According to HSE06, the complex formed by C at the B position and C at the B position in hexagonal boron nitride (at the measured lattice, charge +1, spin 1/2, about C2v symmetry, nucleus: B with 3 N at 1.43 to 1.46 Å, 2.46 Å from the atom with the most spin) has an e²qQ/h for ¹¹B of 3.59 MHz, an EFG asymmetry parameter η of 0.27, a ∫(ρ↑ − ρ↓) dV over the atom's Voronoi cell of 0.003 electrons, a s-projected spin magnetization within the atom's PAW sphere of -0.001 electrons and an atomic p spin population ρp (PAW sphere) of -0.003 electrons.
At the PBEsol + Kubo-Greenwood level, amorphous solid Ru₆₀W₁₅C₂₅ (rapidly cooled from the melt, vibrations excluded) (remark: the same calculation in r2SCAN missed its lab check on glasses; some light atoms bonded to each other; a learned potential made the glass) shows an electrical resistivity in the T → 0 limit of 132 μΩ·cm.
According to ωB97M-V//r2SCAN+rVV10, the reaction NH3(g) + Cl* → NH2* + HCl(g) (exchange with a surface group; the molecule's H atom bonds to the surface group's Cl atom, and the rest of the molecule stays on the surface) at a surface Ga atom on otherwise bare GaN(101̄0) (neighbouring N site occupied by H, cell area 1.32 nm²) (remark: not checked against measurements) has a reactant adsorption energy (negative if bound) of -1.87 eV, a reaction energy with both reactants and products at infinite separation of 1.51 eV, a reaction energy to the adsorbed product state, referenced to the separated reactants, before desorption of 0.88 eV and an energy required to desorb the gaseous product of 0.63 eV.
At the HISS level, oxygen at an interstitial site near the junction of orthorhombic-phase HfO₂(100) and amorphous SiO₂ (4.8 Å into the amorphous SiO2 from interface 1, bonded to 2 Si at charge 0, bonded to 2 Si at charge -2, Fermi level at the VBM of orthorhombic HfO2, against O2 molecules) (remark: one site in one model; the defect moves or rebonds away from this site; its depth differs with its charge; not checked against measurements) shows a ΔHf (q = -1) of 5.74 eV and a ΔHf (q = -2) of 8.96 eV.
At the PBEsol on HSE06 geometries level, the complex formed by O on a lattice site and O on a lattice site in carbon (C) in Fd3̄m (charge +1, spin 1/2, about Cs symmetry, nucleus: C with 4 C at 1.53 to 1.55 Å, 2.33 Å from the atom with the most spin, mean of 2 alike) shows an isotropic HFCC for ¹³C of 39.9 MHz, a dipolar part of the ¹³C hyperfine interaction, (A∥ − A_iso)/2 of 4.03 MHz and a ∫(ρ↑ − ρ↓) dV over the atom's Voronoi cell of 0.037 electrons.
According to HSE06, C on O's site next to N on O's site in monoclinic ZrO2 in P21/c (charge +2, spin 1/2, on the O site with 3 Zr at a mean 2.09 Å and the O site with 3 Zr at a mean 2.09 Å, about C1 symmetry, nucleus: Zr with 5 O at 2.06 to 2.18 Å, 1 N at 2.28 Å and 1 C at 2.29 Å, 2.29 Å from the atom with the most spin) has a ∫(ρ↑ − ρ↓) dV over the atom's Voronoi cell of 0.177 electrons, a s-projected spin magnetization within the atom's PAW sphere of 0.013 electrons, an atomic p spin population ρp (PAW sphere) of 0.008 electrons, a d-orbital spin population in the atom's PAW sphere of 0.118 electrons and a f-projected spin magnetization within the atom's PAW sphere of 0.002 electrons.
At the CCSD(T)//ωB97X-D3(BJ) level, the gas-phase dissociative ionization e⁻ + TiCp(NMe2) → Ti(NMe2) + Cp⁺ + 2 e⁻ (remark: not checked against measurements; a ground state's spin is unsure) shows a thermodynamic threshold (T = 0 K) of 13.02 eV.
According to RPBE on r2SCAN geometries, Zr on Ni's site in Ni3Si in Pm-3m (rich limits set by the pure elements or spontaneous vacancies, ignoring other compounds) (remark: not checked against measurements) has a heat of solution of bulk zirconium at the Ni-rich limit of 0.77 eV and a heat of solution of bulk zirconium at the Si-rich limit of 0.20 eV.
At the HSE06 level, V_Si near the HfO₂/Si(001) interface (0.3 Å into the Si from interface 2, the lower (001) face of Si against HfO2, at a site bonded to 2 O + 2 Si, Fermi level at the VBM of Si, against Si) (remark: one site in one model; includes a wider rearrangement of the stack; not checked against measurements) shows a ΔHf (q = +2) of 0.88 eV, a ΔHf (q = 0) of 1.22 eV and a ΔHf (q = -1) of 2.53 eV.
According to DD-PBE0 on HSE06 geometries, the complex formed by Sc at the Hf position and C at the O position in baddeleyite-type hafnium oxide (q = +2, S = 1/2, 3-fold coordinated O site with a mean Hf–O distance of 2.08 Å, approximate C1 symmetry) has a spin population summed over all C atoms of 0.53 electrons, a spin population summed over all Hf atoms of 0.17 electrons, a spin population summed over all O atoms of 0.29 electrons and a spin population summed over all Sc atoms of 0.00 electrons.
According to HISS, As on O's site in α-Al2O3 in R-3c (net spin 1 μB at charge +4 and 0 μB at charge +3) (remark: it has rearranged away from the named sites; an unsure charge correction) has a mass-weighted lattice relaxation ΔQ between the +4 and +3 charge states of 2.50 amu^½ Å and a peak atomic displacement for the +4/+3 charge-state pair of 0.32 Å.
At the r2SCAN level, an In atom (bonded to 6 O; 3.52 Å from the defect) at an O vacancy holding one H (charge -1; as H on metal; the missing O was bonded to 3 Ga; nearest metals Ga at 2.0 Å, Ga at 2.2 Å, Ga at 2.2 Å, Ga at 3.4 Å and In at 3.5 Å) in amorphous indium gallium oxide with an atomic In:Ga ratio of 1:5 (remark: not checked against measurements; a learned potential made the glass; it may ionize in a larger cell; metals trap two of the electrons, and in HSE06 such forms are almost never as stable as charge +1; without the cell's charged background, about 0.2 eV higher per unit of positive charge; with the core hole its sign may differ) shows an initial-state contribution to the In 1s binding energy shift from the average over In atoms in the defect-free film of -0.17 eV and an initial-state chemical shift of the In 1s XPS binding energy from the same atom's defect-free value of -0.42 eV.
According to r2SCAN, an In atom (bonded to 5 O; 3.99 Å from the defect) at interstitial H (charge -1; as H on metal; nearest metals In at 2.0 Å, In at 2.0 Å, Zn at 2.6 Å, Zn at 3.0 Å and Ga at 3.2 Å) in amorphous oxide with a metal composition of In:Ga:Zn = 5:1:3 (remark: not checked against measurements; a learned potential made the glass; usually not the lowest form at this charge; without the cell's charged background, about 0.2 eV higher per unit of positive charge; with the core hole its sign may differ) has an initial-state contribution to the In 1s binding energy shift from the average over In atoms in the defect-free film of -0.05 eV and an initial-state chemical shift of the In 1s XPS binding energy from the same atom's defect-free value of -0.03 eV.
According to HSE06 on r2SCAN geometries, an In atom (bonded to 6 O; 3.72 Å from the defect) at an O vacancy holding one H (charge +1; as H on metal; the missing O was bonded to 4 In; nearest metals In at 2.1 Å, In at 2.3 Å, In at 2.3 Å, In at 2.5 Å and In at 3.1 Å) in amorphous In-Ga-Zn oxide (In:Ga:Zn = 3:1:1) (remark: such values missed their lab check, which had only other elements; a learned potential made the glass) has a ¹¹⁵In nuclear quadrupole coupling constant (C_Q) of -141 MHz.
According to transition-state theory on r2SCAN+rVV10, a single Ir adatom at an A step (with a square microfacet) of Re(0001) (remark: this method missed its lab check on barriers) has a k_edge per path for hopping along the step foot (T = 25 °C) of 1.6e-11 s⁻¹, a k_edge per path for hopping along the step foot (T = 100 °C) of 8.1e-07 s⁻¹, a k_edge per path for hopping along the step foot (T = 250 °C) of 0.18 s⁻¹ and a k_edge per path for hopping along the step foot (T = 400 °C) of 170 s⁻¹.
According to RPBE//r2SCAN+rVV10, the removal of one surface atom as AgO(g) on O adsorbed on clean Ag(111), coverage 13.9 nm⁻² (0.86 nm^2 surface supercell) (remark: not checked against measurements; a rebuilt layer, which a real surface needn't reach; an upper bound) has an energy cost of removal at the easiest site found, with any ligands abstracted from the surface of 3.32 eV.
According to PBEsol on HSE06 geometries, the complex formed by Ga at the Mg position and B at the Mg position in magnesium oxide (MgO) (charge +1, spin 1/2, about Cs symmetry, nucleus: O with 6 Mg at 2.09 to 2.12 Å, 2.99 Å from the atom with the most spin) (remark: this charge is never the stable one) has a ¹⁷O isotropic hyperfine coupling constant of -16.4 MHz, a ¹⁷O anisotropic hfi parameter (A∥ − a)/2 of -0.34 MHz, a ¹⁷O CQ of 0.38 MHz and a ∫(ρ↑ − ρ↓) dV over the atom's Voronoi cell of 0.004 electrons.
According to r2SCAN+rVV10, an I atom (in I3Ti; bonded to Ti; one of 3 alike) of reacted TiI4 (split into ClI3Ti (with Cl from the slab, with no bond to the surface) and I (on Si)) on 2×1-reconstructed Si(100) slab with both atoms of every dimer singly Cl-terminated (coverage 0.85 × 10¹⁴ cm⁻²) (remark: other products may be lower) has a r(I-Ti) of 2.54 Å and a vertical offset Δz from the highest non-H atom of the pre-adsorption surface of 6.4 Å.
According to RPBE//rev-vdW-DF2, hydrogen loss from adsorbed COOH (COOH* → CO₂* + H*) on the Si/Ti-terminated C54-TiSi₂(131) slab with bulk axes a < b < c (remark: not checked against measurements) has an energy change of the surface reaction, each species adsorbed on its own of -0.52 eV.
At the r2SCAN ΔSCF on r2SCAN+rVV10 geometries level, a Ga atom (in CH4GaO; bonded to O and C, and to 2 O of the surface) of the adsorbed product of the step O-GaMe2* + H2O → O-GaMe(OH)* + CH4 (earlier: GaMe3 binds at O-H and loses Me as CH4) on (0001) face of wurtzite-structure ZnO after hydroxylation, carrying 5.6 OH bridges per nm² (coverage 0.92 × 10¹⁴ cm⁻²) (remark: its lab check passed, but had no case like this; the slab has an unscreened polarization field; the slab's own field lowers the top's lines by roughly 0.2 eV against the substrate's; its calibration, in a metal, may not carry over; the product may have lower forms) shows a Ga 2p3/2 binding energy (referenced to the vacuum level of the adsorbate-free surface, calibrated to one measured line) of 1120.28 eV.
According to HSE06, the complex formed by Zr at the Y position and Ca at the Y position in cubic yttrium oxide in Ia3̄ (charge -1, spin 1/2, on the Y site with 6 O at a mean 2.28 Å and the Y site with 6 O at a mean 2.28 Å, about C1 symmetry, nucleus: Ca with 6 O at 2.35 to 2.44 Å, part of the defect, 3.57 Å from the atom with the most spin) has a CQ(⁴³Ca) of -4.17 MHz, an EFG asymmetry parameter η of 0.11 and a ∫(ρ↑ − ρ↓) dV over the atom's Voronoi cell of 0.001 electrons.
At the r2SCAN level, an In atom (bonded to 5 O; 3.23 Å from the defect) at interstitial H (charge -1; as a hydroxyl; nearest metals In at 2.6 Å, In at 2.7 Å, Ga at 2.7 Å, In at 2.8 Å and In at 3.0 Å) in amorphous oxide with a metal composition of In:Ga:Zn = 2:1:2 (remark: not checked against measurements; a learned potential made the glass; it may ionize in a larger cell; metals trap two of the electrons, and in HSE06 such forms are almost never as stable as charge +1; includes a lasting rearrangement of the glass; without the cell's charged background, about 0.2 eV higher per unit of positive charge; with the core hole its sign may differ) shows an initial-state contribution to the In 1s binding energy shift from the average over In atoms in the defect-free film of 0.16 eV and an initial-state chemical shift of the In 1s XPS binding energy from the same atom's defect-free value of 0.31 eV.
At the ωB97M-V//ωB97X-D3(BJ) level, the gas-phase reaction Hf(MeCp)2(CH3)2 + SiF(OH)(OSiH3)2 → Hf(OSiF(OSiH3)2)(MeCp)2(CH3) + CH4 (second reactant: a molecular model of a silanol beside a fluoride; surface modeled: silica) (remark: not checked against measurements) shows an enthalpy of reaction at 298 K of -217.0 kJ mol⁻¹, a free enthalpy of reaction ΔrG at 100 °C and 1 bar of -188.4 kJ mol⁻¹, a free enthalpy of reaction ΔrG at 200 °C and 1 bar of -179.7 kJ mol⁻¹, a free enthalpy of reaction ΔrG at 300 °C and 1 bar of -170.7 kJ mol⁻¹ and a free enthalpy of reaction ΔrG at 400 °C and 1 bar of -161.4 kJ mol⁻¹.
At the PBEsol ΔSCF on r2SCAN+rVV10 geometries level, a C atom (in C2H5O; bonded to 2 H, O and C) of reacted EtOH (split into C2H5O (on Ti) and H (on Ti)) on pristine titanium (0001) substrate (coverage 0.84 × 10¹⁴ cm⁻²) (remark: its lab check passed, but had no case like this; other products may be lower) shows a C 1s binding energy (referenced to the Fermi level, calibrated to one measured line) of 286.58 eV.